DFT results

PBEsol gives Cd₃F₂Br₂Cl₂ (space group Fmmm, orthorhombic) (ε_[010] = +1%, uniaxial) a largest F–ligand distance in the first coordination shell of 2.115 angstrom and a mean transverse normal strain of -0.238 %.

PET-OMAD-S (machine-learned potential) predicts that TaVMoP3 (space group P-6) has a C44 of 190.8 GPa, a Poisson's ratio (Voigt–Reuss–Hill average) of 0.245, a v_L (polycrystal) of 6.603 km/s, a transverse wave speed c_T in a polycrystalline solid of 3.839 km/s and a Debye characteristic temperature from elastic data of 524.5 K.

HSE06@PBE gives Ga₂Al₃As₅ (space group C2, monoclinic) a calculated minimum direct band gap of 2.180 eV.

PBE gives a 2D sheet of As₂Se₃ (constrained to the Sb₂Se₃ lattice) a mean nearest-neighbor separation of 2.516 angstrom, an out-of-plane distance between the outermost atoms of 5.083 angstrom and an As-site bond distance averaged over the first neighbor shell of 2.729 angstrom.